Crystal  Symmetry  Case  measured  Theory  Result
WMoNi6  P-6m2, no. 187  -  -  PBE  density 10.96 g/cm^3; average distance from each atom to its closest neighbor 2.535 angstrom; lattice parameter a 5.087 angstrom; lattice parameter c 4.272 angstrom; average nearest-neighbor distance around Ni (CN = 12) 2.568 angstrom
ScNbRu2  Fm-3m, no. 225  -  -  PBEsol  density 9.073 g/cm^3; average distance from each atom to its closest neighbor 2.724 angstrom; lattice parameter a 6.290 angstrom; average nearest-neighbor distance around Nb (CN = 8) 2.724 angstrom
tetragonal tungsten disilicide  -  -  density = 9.8 g/cm³, a = 3.212, c = 7.88 Å (tetragonal)  PBEsol  density 9.905 g/cm^3; average distance from each atom to its closest neighbor 2.600 angstrom; lattice parameter a 3.206 angstrom; lattice parameter c 7.829 angstrom; average nearest-neighbor distance around W (CN = 10) 2.613 angstrom
IrPd  Pmmn, no. 59  periodic 2/2 multilayer  -  PBEsol  density 17.39 g/cm^3; average distance from each atom to its closest neighbor 2.656 angstrom; lattice parameter a 2.728 angstrom; cell parameter along the b axis 3.828 angstrom; lattice parameter c 5.458 angstrom; average nearest-neighbor distance around Pd (CN = 12) 2.733 angstrom
AlSbO3  Pm-3m, no. 221  -  -  r²SCAN  density 6.322 g/cm^3; average distance from each atom to its closest neighbor 2.017 angstrom; lattice parameter a 3.725 angstrom; average nearest-neighbor distance around Sb (CN = 12) 2.634 angstrom
Y2TaNbO8  P1  1 + 1 superlattice  -  PBE  density 6.608 g/cm^3; average distance from each atom to its closest neighbor 2.032 angstrom; lattice parameter a 5.210 angstrom; cell parameter along the b axis 5.215 angstrom; lattice parameter c 5.416 angstrom; average nearest-neighbor distance around Nb (CN = 7) 2.083 angstrom
ScGaIn2O6  P-3m1  2 + 2 superlattice  -  PBEsol  density 5.998 g/cm^3; average distance from each atom to its closest neighbor 2.035 angstrom; lattice parameter a 3.390 angstrom; lattice parameter c 24.49 angstrom; average nearest-neighbor distance around Sc (CN = 5) 2.021 angstrom; average nearest-neighbor distance around Ga (CN = 5) 1.952 angstrom
WMoSe2S2  P-6m2, no. 187  periodic 4/4 multilayer  -  PBE+D3(BJ)  density 7.491 g/cm^3; average distance from each atom to its closest neighbor 2.458 angstrom; lattice parameter a 3.213 angstrom; lattice parameter c 24.88 angstrom; average nearest-neighbor distance around Se (CN = 3) 2.524 angstrom; average nearest-neighbor distance around S (CN = 3) 2.412 angstrom
CoNiAg2Cu4  P4/nmm  2 + 2 superlattice  -  PBEsol  density 9.786 g/cm^3; average distance from each atom to its closest neighbor 2.579 angstrom; lattice parameter a 3.749 angstrom; lattice parameter c 14.19 angstrom; average nearest-neighbor distance around Ni (CN = 12) 2.602 angstrom; average nearest-neighbor distance around Co (CN = 12) 2.606 angstrom
Cu6PdRhN2  P4/mmm, no. 123  periodic 1/1 multilayer  -  PBE  density 8.818 g/cm^3; average distance from each atom to its closest neighbor 2.098 angstrom; lattice parameter a 3.874 angstrom; lattice parameter c 7.761 angstrom; average nearest-neighbor distance around Pd (CN = 12) 2.746 angstrom; average nearest-neighbor distance around Rh (CN = 12) 2.736 angstrom
CoPt2Cu3  P3m1, no. 156  -  -  PBEsol  density 13.91 g/cm^3; average distance from each atom to its closest neighbor 2.534 angstrom; lattice parameter a 2.651 angstrom; lattice parameter c 12.55 angstrom; average nearest-neighbor distance around Pt (CN = 12) 2.647 angstrom
CuAu-ordered Ga2PAs  -  -  -  r²SCAN  density 4.747 g/cm^3; average distance from each atom to its closest neighbor 2.393 angstrom; lattice parameter a 3.931 angstrom; lattice parameter c 5.553 angstrom; average nearest-neighbor distance around Ga (CN = 4) 2.407 angstrom
Na6BiP  P-6m2  3 + 3 superlattice  -  PBEsol  density 2.926 g/cm^3; average distance from each atom to its closest neighbor 2.979 angstrom; lattice parameter a 5.187 angstrom; lattice parameter c 27.61 angstrom; average nearest-neighbor distance around Bi (CN = 11) 3.264 angstrom; average nearest-neighbor distance around P (CN = 11) 3.161 angstrom
Ba2TeSe  P4/mmm, no. 123  periodic 1/1 multilayer  -  PBEsol  density 5.124 g/cm^3; average distance from each atom to its closest neighbor 3.390 angstrom; lattice parameter a 4.794 angstrom; lattice parameter c 6.785 angstrom; average nearest-neighbor distance around Te (CN = 6) 3.391 angstrom; average nearest-neighbor distance around Se (CN = 6) 3.391 angstrom
MgCdZn2O4  Pm  1 + 1 superlattice  -  PBEsol  density 5.345 g/cm^3; average distance from each atom to its closest neighbor 1.995 angstrom; lattice parameter a 5.349 angstrom; cell parameter along the b axis 3.317 angstrom; lattice parameter c 5.805 angstrom; β angle of the conventional unit cell 90.26 degrees
HfZrS2TeSe  Pm, no. 6  periodic 2/2 multilayer  -  PBE+D3(BJ)  density 6.075 g/cm^3; average distance from each atom to its closest neighbor 2.614 angstrom; lattice parameter a 6.409 angstrom; cell parameter along the b axis 3.710 angstrom; lattice parameter c 12.43 angstrom; β angle of the conventional unit cell 91.89 degrees